Task: estimate the DD-r2SCAN result for C on Al's site next to Cl on O's site in α-Al2O3 [R-3c] (in its lowest form at each charge) (remark: not checked against measurements).
Answer: min eig(P_ij), elastic dipole tensor, q = +2, E_F − E_VBM = 0 (positive for expansion) 6.2 eV, elastic dipole P_mid (intermediate eigenvalue, positive for outward expansion of the crystal), charge +2, E_F = VBM 16.0 eV and largest elastic dipole eigenvalue at charge +2, Fermi energy at the valence-band maximum (positive if the lattice expands) 48.8 eV